Simulation summary

Calculations on rhombohedral Ca2Pd6Pt3Sr in R-3m, rhombohedral with r²SCAN yield a perceptual lightness L* of 81, an a* of 0.00, a CIELAB b* of 5 and a metric chroma C*_ab of 5.
With r²SCAN, we obtain for monoclinic IrRh2S6 in C2/m, monoclinic a perceptual lightness L* of 75, an a* of -3, a CIELAB b* of -2 and a metric chroma C*_ab of 3.
Calculations on tetragonal CaSbSn in P4/nmm, tetragonal with r2SCAN+rVV10 yield a perceptual lightness L* of 73, an a* of -1, a CIELAB b* of 6 and a metric chroma C*_ab of 7.
Calculations on La3Ni2Sn4 in C2/m with r²SCAN yield a perceptual lightness L* of 72, an a* of -1, a CIELAB b* of 1 and a metric chroma C*_ab of 2.
With r²SCAN, we obtain for tetragonal Nb5O8Ra in P4/m, tetragonal a perceptual lightness L* of 68, an a* of 1, a CIELAB b* of 3 and a metric chroma C*_ab of 3.
With r²SCAN, we obtain for tetragonal AgAl3Pd12 in P4/mmm, tetragonal a perceptual lightness L* of 83, an a* of 0.00, a CIELAB b* of 4 and a metric chroma C*_ab of 4.
With r²SCAN, we obtain for BaCaMg2In2 in P-3m1 a perceptual lightness L* of 76, an a* of 4, a CIELAB b* of -2 and a metric chroma C*_ab of 5.
Calculations on hexagonal Ca3CuGa3Si2 in P-62m, hexagonal with r²SCAN yield a perceptual lightness L* of 84, an a* of -3, a CIELAB b* of 6 and a metric chroma C*_ab of 7.
With r²SCAN, we obtain for monoclinic Pa5Zr in C2/m, monoclinic a perceptual lightness L* of 88, an a* of 0.00, a CIELAB b* of 4 and a metric chroma C*_ab of 4.
Calculations on Ca2Cu5Au5 in Pmmm with r²SCAN yield a perceptual lightness L* of 83, an a* of 2, a CIELAB b* of 8 and a metric chroma C*_ab of 8.
With r2SCAN+rVV10, we obtain for orthorhombic Pd2Sb3Sr2 in Cmcm, orthorhombic a perceptual lightness L* of 74, an a* of -1, a CIELAB b* of 8 and a metric chroma C*_ab of 8.
Calculations on tetragonal Al4Ir3La2Ni in P-4m2, tetragonal with r²SCAN yield a perceptual lightness L* of 77, an a* of 0.00, a CIELAB b* of -4 and a metric chroma C*_ab of 4.
With r²SCAN, we obtain for tetragonal CuGaLaNiSn in P4/nmm, tetragonal a perceptual lightness L* of 74, an a* of 7, a CIELAB b* of 3 and a metric chroma C*_ab of 7.
Calculations on Sr2AuSn3 in Fmmm with r²SCAN yield a perceptual lightness L* of 75, an a* of 0.00, a CIELAB b* of 3 and a metric chroma C*_ab of 3.
With r²SCAN, we obtain for cubic Mg2Sr in Fd-3m, cubic a perceptual lightness L* of 90, an a* of -3, a CIELAB b* of 22 and a metric chroma C*_ab of 22.
With r²SCAN, we obtain for monoclinic BSc6Se5 in C2/m, monoclinic a perceptual lightness L* of 59, an a* of 6, a CIELAB b* of 3 and a metric chroma C*_ab of 7.
With r²SCAN, we obtain for orthorhombic TiSi2 (titanium disilicide) in Pnma, orthorhombic a perceptual lightness L* of 78, an a* of 1, a CIELAB b* of 1 and a metric chroma C*_ab of 2.
With r²SCAN, we obtain for hexagonal Rh6Si4Zr in P-6m2, hexagonal a perceptual lightness L* of 76, an a* of 1, a CIELAB b* of 1 and a metric chroma C*_ab of 1.
With r²SCAN, we obtain for tetragonal MnRh2Si in P4/mmm, tetragonal a perceptual lightness L* of 79, an a* of 1, a CIELAB b* of 4 and a metric chroma C*_ab of 4.
Calculations on hexagonal Ca2Ga3Pt in P63/mmc, hexagonal with r²SCAN yield a perceptual lightness L* of 78, an a* of 3, a CIELAB b* of 2 and a metric chroma C*_ab of 3.
With r²SCAN, we obtain for orthorhombic PPdSc in Pnma, orthorhombic a perceptual lightness L* of 77, an a* of -2, a CIELAB b* of 4 and a metric chroma C*_ab of 4.
Calculations on tetragonal Au3Ga4La2Rh in P-4m2, tetragonal with r²SCAN yield a perceptual lightness L* of 79, an a* of -1, a CIELAB b* of 6 and a metric chroma C*_ab of 6.
Calculations on orthorhombic Ga5Sc6Zn in Cmmm, orthorhombic with r²SCAN yield a perceptual lightness L* of 80, an a* of 0.00, a CIELAB b* of 3 and a metric chroma C*_ab of 3.
With r²SCAN, we obtain for orthorhombic AgAu5Cu6 in Cmmm, orthorhombic a perceptual lightness L* of 85, an a* of 2, a CIELAB b* of 11 and a metric chroma C*_ab of 11.